Simulation summary

Formula, Space group, Functional, Remark, ΔH_mix from the C2221 end members S and Se [meV/atom]
Se₅S₃, P1, OFR2, doubtful: it includes the strain energy of another functional's geometry, 23.96